With DFT-LDA, we obtain for CsAu2F7 (Cc) an enthalpy of formation of -1.59 eV per atom. With DFT (PBEsol), we obtain for NaZr2N3 (C2/m) an enthalpy of formation of -1.43 eV per atom. Calculations on ZnPtUO6 (P312) with HSE06 hybrid DFT yield an enthalpy of formation of -1.86 eV per atom. Calculations on LiHg2AlCl6 (P1) with r2SCAN+rVV10 yield an enthalpy of formation of -1.45 eV per atom. Calculations on Ti2Nb2CuGe (F222) with DFT (PBEsol) yield an enthalpy of formation of -0.29 eV per atom. Calculations on YSi2 (yttrium disilicide) (P6/mmm) with r2SCAN meta-GGA yield an enthalpy of formation of -0.55 eV per atom. With r2SCAN meta-GGA, we obtain for ThCoAsH2 (P63/mmc) an enthalpy of formation of -0.78 eV per atom. Calculations on Pt4Be3 (I4/mmm) with r2SCAN meta-GGA yield an enthalpy of formation of -0.72 eV per atom. With DFT (PBEsol), we obtain for KAg2Sb (P21/m) an enthalpy of formation of -0.19 eV per atom. As measured, InSb (cubic, F-43m) has a formation enthalpy of -30.5 kJ/mol (298 K). Calculations on beta-tin-type indium antimonide with r2SCAN meta-GGA yield an enthalpy of formation of -0.04 eV per atom. In experiments on ZnS (phase not stated), the formation enthalpy is -206 kJ/mol, or -1.068 eV/atom (298 K). With HSE06 hybrid DFT, we obtain for ZnS (zinc sulfide) (P42/mnm) an enthalpy of formation of -0.93 eV per atom. Calculations on YPd2Cd3 (P6/mmm) with DFT (PBE) yield an enthalpy of formation of -0.44 eV per atom.